According to PET-MAD-S 1.6 (machine-learned potential), AuCu3-type Sn3Y (remark: without LO-TO splitting) has a top optical phonon of 142 cm⁻¹.
At the PBEsol level, Sc2Ir3PdSi4 (P-4m2) (remark: without LO-TO splitting) shows a top optical phonon of 492 cm⁻¹.
According to r2SCAN+D3(BJ), C2H6Cl2SO (P21, monoclinic) (pressure: 2 GPa) (remark: without LO-TO splitting) has a top optical phonon of 3202 cm⁻¹.
At the PBEsol level, AlCaNi2 (P4/mmm, tetragonal) (remark: without LO-TO splitting) shows a top optical phonon of 290 cm⁻¹.
According to MACE-MPA-0 (machine-learned potential), PbSrSc4O8 (P-31m) (remark: without LO-TO splitting) has a top optical phonon of 781 cm⁻¹.
According to HSE06, Ir2TiYZr (I-4m2, tetragonal) (remark: without LO-TO splitting) has a top optical phonon of 278 cm⁻¹.
At the SevenNet-0 (machine-learned potential) level, Al2NiPt (Fm-3m, cubic) (remark: without LO-TO splitting) shows a top optical phonon of 206 cm⁻¹.
At the PET-OMat-S (machine-learned potential) level, AgSb2U (P4/nmm, tetragonal) (remark: without LO-TO splitting) shows a top optical phonon of 151 cm⁻¹.
At the rVV10 level, C5H11NO2 (P21/c, monoclinic) (remark: without LO-TO splitting) shows a top optical phonon of 3439 cm⁻¹.
At the PET-OMat-S (machine-learned potential) level, Ag3Al2Y (Cmmm, orthorhombic) (remark: without LO-TO splitting) shows a top optical phonon of 381 cm⁻¹.
According to PET-OMat-S (machine-learned potential), As2CoZr2 (P63/mmc, hexagonal) (remark: without LO-TO splitting) has a top optical phonon of 302 cm⁻¹.
According to PET-OMAD-S (machine-learned potential), La3In3ZrTe8 (R-3m) (remark: without LO-TO splitting) has a top optical phonon of 165 cm⁻¹.